Simulation summary

formula & symmetry & case & functional & remark & result \\
\hline
ZnTe & F-43m & Ge on Te's site, charge -2, no free-carrier scattering, 1e20 defects/cm³ & PBEsol (partly with r2SCAN force constants) + T-matrix and Boltzmann transport & the same calculation in r2SCAN missed its lab check on dopants that give free carriers; the change in the bonds probably reaches beyond the atoms calculated & average inverse relaxation time for phonon-defect scattering at 0.5 THz (mass term only) 0.018 ns⁻¹; average inverse relaxation time for phonon-defect scattering at 1 THz (mass term only) 0.39 ns⁻¹; average inverse relaxation time for phonon-defect scattering at 1.5 THz (mass term only) 4.0 ns⁻¹; average inverse relaxation time for phonon-defect scattering at 2 THz (mass term only) 7.9 ns⁻¹ \\
m-ZrO₂ & - & Al_Zr–C_O center, charge +2, spin 1/2, on the O site with 3 Zr at a mean 2.09 Å, about C1 symmetry, nucleus: Zr with 7 O at 2.03 to 2.36 Å, 3.41 Å from the atom with the most spin & r2SCAN on HSE06 geometries & the isotropic part lacks core polarization; in a test radical the isotropic part was over 25% off the all-electron value & ⁹¹Zr dipolar hyperfine term T (A∥ = a_iso + 2T) -1.02 MHz \\
single Rh_Si defect 1.5 Å beneath the Si-terminated IrSi(011) surface & - & lattice parameters b < a < c & rev-vdW-DF2 & this method missed its lab check on pure metals; a whole plane shifted sideways, so it may depend on the slab's size; reference state: a whole plane shifted sideways, so it may depend on the slab's size & segregation energy relative to the equivalent site 4.5 Å below the surface (negative if this site is favored) -0.44 eV \\
4H-SiC & P6₃mc & S_C–Ti_Si center, 4H polytype, charge 0, spin 1, on the quasi-cubic site of C and the quasi-cubic site of Si, about C3v symmetry, nucleus: Si with 4 C at 1.81 to 1.91 Å, 3.17 Å from the atom with the most spin, mean of 6 alike & DD-PBE0 on HSE06 geometries & - & Voronoi spin population of the atom 0.017 electrons \\
reaction SiH₄* → SiH₃* + H* on Ru/Si-terminated CsCl-type RuSi(110) precovered with 13.4 O per nm² & - & supercell area of 0.97 nm² & r2SCAN+rVV10//rev-vdW-DF2 & the same calculation in rev-vdW-DF2 missed its lab check on clean surfaces' barriers; the surface itself rearranges; the layer rearranges into a lower form than its reference; it may split as it lands; the layer has a lower arrangement that the search missed; counts from the reactant's rearranged layer; the top may be too high, as its layer is in a higher form than the reactant's; may include a further rebuilding of the surface; DFT didn't follow the whole path; an earlier saddle may be higher & E_TS − E_IS, with the adsorbed reactant as initial state 0.30 eV \\
ZnSe & - & V_Zn–Hᵢ center, ground-state configuration in each charge state & HSE06 hybrid DFT & not checked against measurements & formation enthalpy change ΔH_f of the defect (q = -1, E_F = E_VBM) at -1.5% hydrostatic volumetric strain -40 meV; formation enthalpy change ΔH_f of the defect (q = -1, E_F = E_VBM) at +1.5% hydrostatic volumetric strain 27 meV; change in defect formation energy at -2% biaxial strain in the (001) plane, most favorable orientation, charge state -1, Fermi level at the VBM -119 meV; change in defect formation energy at +2% biaxial strain in the (001) plane, most favorable orientation, charge state -1, Fermi level at the VBM -80 meV; change in defect formation energy at -1% strain under uniaxial stress along [110] for charge state -1, most favorable orientation, Fermi level at the VBM -63 meV; change in defect formation energy at +1% strain under uniaxial stress along [110] for charge state -1, most favorable orientation, Fermi level at the VBM -24 meV \\
Mg on Ga's site with added H near the interface of Al2O3 on Al0.25Ga0.75N(0001) & - & Al₂O₃/Al₀.₂₅Ga₀.₇₅N interface 1, gallium-polar (0001) orientation of the Al₀.₂₅Ga₀.₇₅N, 3.5 Å into the Al₀.₂₅Ga₀.₇₅N & r2SCAN meta-GGA & one site in one model; its depth differs with its charge; not checked against measurements & E_B for H relative to H_i 5.0 Å into Al₀.₂₅Ga₀.₇₅N (E_F at Al₀.₂₅Ga₀.₇₅N VBM, E_B > 0 bound) 1.25 eV; H trapping energy relative to the H interstitial 5.0 Å into Al₀.₂₅Ga₀.₇₅N (positive = bound), E_F at the gap center of Al₀.₂₅Ga₀.₇₅N 1.37 eV; H trapping energy relative to the H interstitial 5.0 Å into Al₀.₂₅Ga₀.₇₅N (positive = bound), E_F = E_C of Al₀.₂₅Ga₀.₇₅N 0.18 eV \\
Si(111), with one OH on each top Si atom & - & ordered monolayer of the aminosilane C10H17NSi (O-H* + R-SiMe2(NMe2) → O-SiMe2R* + HNMe2, R = phenyl), coverage 3.13 molecules nm⁻², 2 per surface cell & rev-vdW-DF2 & this kind of calculation missed its lab check; such tilts were far too large; includes a rearrangement of the surface & mean tilt angle θ of the tails relative to the surface normal 35.5 degrees \\
rhombohedral LaAlO₃ & R3̄c & Beᵢ center, ground-state configuration along the migration path & DFT (PBEsol) & rough, as the host's stress is far from linear; a rival form or path lies close; not checked against measurements & minimum principal component of the elastic dipole tensor, charge state +2, Fermi level at the valence band maximum (positive for expansion) 2.0 eV; middle eigenvalue of the elastic dipole tensor, charge state +2, E_F at the valence band maximum (positive for lattice expansion) 8.3 eV; largest principal value of the elastic dipole tensor in charge state +2 with the Fermi level at the VBM (positive for lattice expansion) 31.8 eV \\
am-InGaZnO₄ & - & O atom (bonded to 2 In and 1 Zn; 3.34 Å from the defect) at an O vacancy holding two H (charge 0; as one H on metal and a hydroxyl; the missing O was bonded to 3 In; nearest metals In at 2.0 Å, In at 2.2 Å, In at 2.3 Å, Zn at 3.0 Å and In at 3.2 Å) & LAK on r2SCAN geometries & such values missed their lab check; a learned potential made the glass; includes a lasting rearrangement of the glass & ¹⁷O quadrupole coupling C_Q (eQV_zz/h) 2.71 MHz \\
α-cristobalite SiO2(101) with 4.9 single silanols per nm² & - & reaction O-Sb(NMe2)2* + H → O-Sb(NMe2)(NMeCH2)* + H2 (hydrogen abstraction by a radical; following O-H* + Sb(NMe2)3 → O-Sb(NMe2)2* + HNMe2; the grafted Sb is bonded to one O of the surface), 1.63 nm² cell & r2SCAN+rVV10 & - & ΔZPE‡ (transition state minus adsorbed state) -0.07 eV; ZPE correction to the apparent activation barrier, measured from the separated reactants -0.05 eV; zero-point correction to E_ads before reaction 0.01 eV; zero-point correction to ΔE_rxn, from the separated reactants to the separated products -0.10 eV \\
GaN & - & Mn_Ga–Sn_Ga center, total magnetic moment 3 μB for q = +2 and 4 μB for q = +1 & HISS & the pair isn't bound at some charges; such values missed their lab check & vertical PL energy, conduction band electron captured by the defect at q = +2 2.87 eV; E_abs for hole photoemission to the valence band from q = +2 (vertical) 1.19 eV \\
reaction HfCl₄(CO)(g) → HfCl₄(g) + CO(g) & - & - & CCSD(T)//ωB97X-D3(BJ) & not checked against measurements & ΔE_diss(0 K) 0.22 eV \\
InP & - & P_In–S_P center, ground-state configuration in each charge state & HSE06 hybrid DFT & - & minimum principal component of the elastic dipole tensor, charge state +1, Fermi level at the valence band maximum (positive for expansion) -8.4 eV; middle eigenvalue of the elastic dipole tensor, charge state +1, E_F at the valence band maximum (positive for lattice expansion) -8.4 eV; largest principal value of the elastic dipole tensor in charge state +1 with the Fermi level at the VBM (positive for lattice expansion) 9.0 eV \\
ferroelectric orthorhombic HfO₂ & - & La_Hf–Zr_Hf center, charge 0, spin 1/2, about C1 symmetry, nucleus: Zr with 7 O at 1.98 to 2.31 Å, part of the defect, 3.69 Å from the atom with the most spin & PBEsol on HSE06 geometries & a lower, rearranged state exists; the electron may be partly the host's own; the isotropic part lacks core polarization & ⁹¹Zr dipolar hyperfine term T (A∥ = a_iso + 2T) -0.03 MHz \\
AlSb & - & Pt_Al center & HSE06 hybrid DFT & - & zero-phonon energy for electron capture at a centre of charge 0 1.09 eV; lattice reorganization energy λ (e⁻ capture, initial q = 0) 0.19 eV; average vibrational quantum for electron capture by a centre of charge 0 25 meV; Huang–Rhys factor S (lower bound, electron capture, q = 0) 7.9; classical electron capture barrier for charge state 0 1.04 eV; emission maximum assuming radiative electron capture by a center of charge 0 0.90 eV \\